Simulation summary

OFR2 predicts that ZrTaGaC (space group P-3m1, No. 164) has a density of states N(E) averaged over approximately E_F ± 0.2 eV of 0.297 states/eV per atom. rev-vdW-DF2 gives YAl2Ge2 (space group P-3m1) a density of states N(E) averaged over approximately E_F ± 0.2 eV of 0.308 states/eV per atom. r2SCAN+SOC predicts that Sc2AuGa3 (space group P3m1, No. 156) has a density of states N(E) averaged over approximately E_F ± 0.2 eV of 0.224 states/eV per atom. DFT-HSE06 gives Mn2OSe (space group P3m1) (at 1 GPa) a density of states N(E) averaged over approximately E_F ± 0.2 eV of 0.032 states/eV per atom, a spin polarization near the Fermi level of 98.79 % and a maximum local spin moment of 4.471 μB. DFT-PBEsol predicts that K2HfRuO6 (space group Fm-3m, No. 225) (at the lattice parameters of K2NbRuO6) has a density of states N(E) averaged over approximately E_F ± 0.2 eV of 0.464 states/eV per atom. DFT-r2SCAN predicts that Pd3Au (space group I4/mmm) (at 8 GPa) has a density of states N(E) averaged over approximately E_F ± 0.2 eV of 1.436 states/eV per atom and a mean Fermi speed of 2.584 10⁵ m/s. DFT-r2SCAN gives PdInSn (space group F-43m, No. 216) a density of states N(E) averaged over approximately E_F ± 0.2 eV of 0.332 states/eV per atom and a mean Fermi speed of 10.84 10⁵ m/s. r2SCAN+D3(BJ)+SOC gives NbPt2 (space group Immm) (+4.5% shear strain between [100] and [001]) a density of states N(E) averaged over approximately E_F ± 0.2 eV of 0.520 states/eV per atom, a mean Fermi speed of 6.204 10⁵ m/s, an energy relative to the unstrained structure of 8.390 meV atom⁻¹ and a shearing stress of 3.743 GPa. DFT-r2SCAN gives γ-titanium aluminide (space group P4/mmm, No. 123) (-2% uniaxial strain parallel to [001]) a density of states N(E) averaged over approximately E_F ± 0.2 eV of 0.807 states/eV per atom, a mean Fermi speed of 4.046 10⁵ m/s, an energy relative to the unstrained structure of 2.506 meV atom⁻¹ and an axial stress under uniaxial loading (tensile positive) of -2.438 GPa. DFT-PBEsol gives La2NiSn3 (space group Pmm2) a density of states N(E) averaged over approximately E_F ± 0.2 eV of 0.509 states/eV per atom, an unscreened plasma energy averaged over polarisation directions of 2.240 eV and a ρ_0λ averaged over transport directions of 35.41 10⁻¹⁶ Ω m². DFT-PBEsol gives Ni3SnN (space group Pm-3m) (-3% biaxial strain in the (111) plane) a density of states N(E) averaged over approximately E_F ± 0.2 eV of 0.666 states/eV per atom, an energy relative to the unstrained structure of 11.54 meV atom⁻¹ and an avg. in-plane stress (+ = tension) of -5.515 GPa. DFT-HSE06 gives Ir2GaAl (space group P4/mmm, No. 123) a density of states N(E) averaged over approximately E_F ± 0.2 eV of 0.175 states/eV per atom and a mean Fermi speed of 5.726 10⁵ m/s. revTPSS predicts that BaFe2C2 (space group I4/mmm, No. 139) (+1.5% (001) biaxial strain) has a density of states N(E) averaged over approximately E_F ± 0.2 eV of 0.576 states/eV per atom. r2SCAN+SOC predicts that Ta2VN3 (space group Cm, No. 8) (at the lattice parameters of Ta2NbN3) has a density of states N(E) averaged over approximately E_F ± 0.2 eV of 0.059 states/eV per atom. rVV10 gives ZrTiTe4 (space group P2/m) (remark: doubtful) a density of states N(E) averaged over approximately E_F ± 0.2 eV of 0.381 states/eV per atom. DFT (LDA) gives HfMnAu4 (space group C2/m, No. 12) (applied [010]–[100] shear of +4.5%) a density of states N(E) averaged over approximately E_F ± 0.2 eV of 0.411 states/eV per atom, a spin polarization near the Fermi level of 24.77 % and a maximum local spin moment of 3.858 μB.